Computed values

With r²SCAN, we obtain for the non-dissociated screw dislocation in AlSb [F-43m] (Burgers vector 1/2⟨110⟩, line along ⟨110⟩, core structure: glide set, reconstructed with a double period, dipole array with cores 21 Å apart) (remark: not checked against measurements) a smallest bond angle (at the core) of 89 degrees, a largest bond angle (at the core) of 128 degrees, a lowest change in an atom's Voronoi volume from the bulk (at the core) of -3.7 % and a highest change in an atom's Voronoi volume from the bulk (at the core) of 8.8 %.
Calculations on the Shockley partial with its Burgers vector at 30° to the dislocation line in BP [F-43m] (Burgers vector 1/6⟨112⟩, line along ⟨110⟩, glide plane (111), core structure: shuffle set, without the glide set's core column, dipole array with cores 15 Å apart) with r²SCAN (remark: not checked against measurements) yield a smallest bond angle (at the B core) of 102 degrees, a largest bond angle (at the B core) of 119 degrees, a lowest change in an atom's Voronoi volume from the bulk (at the B core) of -4.8 % and a highest change in an atom's Voronoi volume from the bulk (at the B core) of 29.8 %.
Calculations on the Shockley partial with its Burgers vector at 30° to the dislocation line in InP [F-43m] (Burgers vector 1/6⟨112⟩, line along ⟨110⟩, glide plane (111), core structure: glide set, unreconstructed, dipole array with cores 20 Å apart) with r²SCAN (remark: not checked against measurements; the cell has little or no gap, so it may not be converged) yield a smallest bond angle (at the P core) of 75 degrees and a largest bond angle (at the P core) of 145 degrees.
Calculations on the non-dissociated screw dislocation in Si [Fd-3m] (Burgers vector 1/2⟨110⟩, line along ⟨110⟩, core structure: shuffle set, in the middle of a six-membered ring, dipole array with cores 19 Å apart) with r²SCAN (remark: not checked against measurements) yield a smallest bond angle (at the core) of 92 degrees, a largest bond angle (at the core) of 128 degrees, a lowest change in an atom's Voronoi volume from the bulk (at the core) of -2.2 % and a highest change in an atom's Voronoi volume from the bulk (at the core) of 0.9 %.
Calculations on the non-dissociated screw dislocation in AlAs [F-43m] (Burgers vector 1/2⟨110⟩, line along ⟨110⟩, core structure: shuffle set, in the middle of a six-membered ring, dipole array with cores 20 Å apart) with r²SCAN (remark: not checked against measurements) yield a smallest bond angle (at the core) of 90 degrees, a largest bond angle (at the core) of 131 degrees, a lowest change in an atom's Voronoi volume from the bulk (at the core) of -2.4 % and a highest change in an atom's Voronoi volume from the bulk (at the core) of 1.1 %.
Calculations on the Shockley partial with its Burgers vector at 30° to the dislocation line in CdTe [F-43m] (b = 1/6⟨112⟩, ξ ∥ ⟨110⟩, (111) glide plane, most favourable core geometry identified, periodic array of dipoles with cores spaced 22 Å) with r²SCAN (remark: not checked against measurements) yield a smallest bond angle (at the Te core) of 84 degrees, a largest bond angle (at the Te core) of 134 degrees, a lowest change in an atom's Voronoi volume from the bulk (at the Te core) of -3.4 % and a highest change in an atom's Voronoi volume from the bulk (at the Te core) of 6.8 %.
Calculations on the negative Frank partial dislocation in SiC [F-43m] (b = 1/3⟨111⟩, ξ = ⟨110⟩, SF plane (111), best core geometry from the search, dipole configuration under periodic boundary conditions, core spacing 13 Å) with r²SCAN (remark: not checked against measurements; the cell has little or no gap, so it may not be converged) yield a smallest bond angle (at the C core) of 92 degrees and a largest bond angle (at the C core) of 148 degrees.
With r²SCAN, we obtain for the 60° perfect dislocation in GaAs [F-43m] (Burgers vector 1/2⟨110⟩, line along ⟨110⟩, glide plane (111), core structure: Ga core: glide set, with a 5/7 ring and a single period; As core: glide set, with a 5/7 ring and its core atoms paired along the line, dipole array with cores 20 Å apart) (remark: not checked against measurements) a smallest bond angle (at the Ga core) of 93 degrees, a largest bond angle (at the Ga core) of 143 degrees, a lowest change in an atom's Voronoi volume from the bulk (at the Ga core) of -6.5 % and a highest change in an atom's Voronoi volume from the bulk (at the Ga core) of 16.6 %.
With r²SCAN, we obtain for the non-dissociated screw dislocation in GaP [F-43m] (Burgers vector 1/2⟨110⟩, line along ⟨110⟩, core structure: glide set, reconstructed with a double period, dipole array with cores 19 Å apart) (remark: not checked against measurements) a smallest bond angle (at the core) of 91 degrees, a largest bond angle (at the core) of 127 degrees, a lowest change in an atom's Voronoi volume from the bulk (at the core) of -4.0 % and a highest change in an atom's Voronoi volume from the bulk (at the core) of 8.3 %.
Calculations on the Frank partial of interstitial type in ZnSe [F-43m] (Burgers vector 1/3⟨111⟩, line along ⟨110⟩, fault plane (111), lowest core structure found, dipole array with cores 20 Å apart) with r²SCAN (remark: not checked against measurements) yield a smallest bond angle (at the Se core) of 75 degrees, a largest bond angle (at the Se core) of 159 degrees, a lowest change in an atom's Voronoi volume from the bulk (at the Se core) of -7.0 % and a highest change in an atom's Voronoi volume from the bulk (at the Se core) of 13.5 %.
With r²SCAN, we obtain for the Shockley partial with its Burgers vector at 30° to the dislocation line in InAs [F-43m] (Burgers vector 1/6⟨112⟩, line along ⟨110⟩, glide plane (111), core structure: glide set, with its core atoms paired along the line, dipole array with cores 21 Å apart) (remark: not checked against measurements; the cell has little or no gap, so it may not be converged) a smallest bond angle (at the As core) of 90 degrees and a largest bond angle (at the As core) of 125 degrees.
With r²SCAN, we obtain for the negative Frank partial dislocation in C [Fd-3m] (Burgers vector 1/3⟨111⟩, line along ⟨110⟩, fault plane (111), core structure: 5/7 ring, with every atom fourfold, dipole array with cores 11 Å apart) (remark: not checked against measurements) a smallest bond angle (at the core) of 93 degrees, a largest bond angle (at the core) of 130 degrees, a lowest change in an atom's Voronoi volume from the bulk (at the core) of -13.4 % and a highest change in an atom's Voronoi volume from the bulk (at the core) of 16.4 %.
Calculations on the Shockley partial with its Burgers vector at 90° to the dislocation line in BN [F-43m] (b = 1/6⟨112⟩, ξ ∥ ⟨110⟩, (111) glide plane, most favourable core geometry identified, periodic array of dipoles with cores spaced 12 Å) with r²SCAN (remark: not checked against measurements) yield a smallest bond angle (at the N core) of 100 degrees, a largest bond angle (at the N core) of 120 degrees, a lowest change in an atom's Voronoi volume from the bulk (at the N core) of -5.6 % and a highest change in an atom's Voronoi volume from the bulk (at the N core) of 11.0 %.
With r²SCAN, we obtain for the basal Shockley partial with an angle of 30° between its Burgers vector and line direction in GaN [P63mc] (Burgers vector 1/3⟨1-100⟩, line along ⟨11-20⟩, glide plane (0001), core structure: Ga core: glide set, with its core atoms paired along the line; N core: glide set, unreconstructed, dipole array with cores 15 Å apart) (remark: not checked against measurements; the cell has little or no gap, so it may not be converged) a smallest bond angle (at the N core) of 97 degrees and a largest bond angle (at the N core) of 131 degrees.
Calculations on the c-type threading dislocation in AlN [P63mc] (Burgers vector [0001], line along [0001], core structure: double 6 ring, with bonds between like atoms, dipole array with cores 19 Å apart) with r²SCAN (remark: not checked against measurements) yield a smallest bond angle (at the core) of 79 degrees, a largest bond angle (at the core) of 129 degrees, a lowest change in an atom's Voronoi volume from the bulk (at the core) of -3.9 % and a highest change in an atom's Voronoi volume from the bulk (at the core) of 10.4 %.
With r²SCAN, we obtain for the Lomer edge dislocation in ZnS [F-43m] (Burgers vector 1/2⟨110⟩, line along ⟨110⟩, glide plane (001), lowest core structure found, dipole array with cores 19 Å apart) (remark: not checked against measurements; the crystal between the cell's cores is strongly sheared) a smallest bond angle (at the Zn core) of 82 degrees, a largest bond angle (at the Zn core) of 140 degrees, a lowest change in an atom's Voronoi volume from the bulk (at the Zn core) of -7.8 % and a highest change in an atom's Voronoi volume from the bulk (at the Zn core) of 22.2 %.
Calculations on the Frank partial of vacancy type in BAs [F-43m] (Burgers vector 1/3⟨111⟩, line along ⟨110⟩, fault plane (111), core structure: 5/7 ring, with every atom fourfold, dipole array with cores 14 Å apart) with r²SCAN (remark: not checked against measurements; the cell has little or no gap, so it may not be converged) yield a smallest bond angle (at the As core) of 83 degrees and a largest bond angle (at the As core) of 139 degrees.
With r²SCAN, we obtain for the basal Shockley partial with an angle of 90° between its Burgers vector and line direction in ZnO [P63mc] (Burgers vector 1/3⟨1-100⟩, line along ⟨11-20⟩, glide plane (0001), core structure: glide set, unreconstructed, dipole array with cores 15 Å apart) (remark: not checked against measurements; the cell has little or no gap, so it may not be converged) a smallest bond angle (at the Zn core) of 92 degrees and a largest bond angle (at the Zn core) of 119 degrees.
With r²SCAN, we obtain for the Shockley partial with its Burgers vector at 30° to the dislocation line in GaSb [F-43m] (Burgers vector 1/6⟨112⟩, line along ⟨110⟩, glide plane (111), core structure: Ga core: glide set, with its core atoms paired along the line; Sb core: glide set, unreconstructed, dipole array with cores 21 Å apart) (remark: not checked against measurements; the cell has little or no gap, so it may not be converged) a smallest bond angle (at the Sb core) of 86 degrees and a largest bond angle (at the Sb core) of 128 degrees.
Calculations on the negative Frank partial dislocation in AlP [F-43m] (b = 1/3⟨111⟩, ξ = ⟨110⟩, SF plane (111), best core geometry from the search, dipole configuration under periodic boundary conditions, core spacing 19 Å) with r²SCAN (remark: not checked against measurements) yield a smallest bond angle (at the Al core) of 82 degrees, a largest bond angle (at the Al core) of 140 degrees, a lowest change in an atom's Voronoi volume from the bulk (at the Al core) of -7.9 % and a highest change in an atom's Voronoi volume from the bulk (at the Al core) of 11.5 %.
With r²SCAN, we obtain for the Shockley partial with its Burgers vector at 90° to the dislocation line in ZnTe [F-43m] (Burgers vector 1/6⟨112⟩, line along ⟨110⟩, glide plane (111), core structure: glide set, unreconstructed, dipole array with cores 20 Å apart) (remark: not checked against measurements) a smallest bond angle (at the Zn core) of 89 degrees, a largest bond angle (at the Zn core) of 121 degrees, a lowest change in an atom's Voronoi volume from the bulk (at the Zn core) of -4.2 % and a highest change in an atom's Voronoi volume from the bulk (at the Zn core) of 13.2 %.
Calculations on the non-dissociated screw dislocation in Ge [Fd-3m] (Burgers vector 1/2⟨110⟩, line along ⟨110⟩, core structure: shuffle set, in the middle of a six-membered ring, dipole array with cores 19 Å apart) with r²SCAN (remark: not checked against measurements; the cell has little or no gap, so it may not be converged) yield a smallest bond angle (at the core) of 92 degrees and a largest bond angle (at the core) of 128 degrees.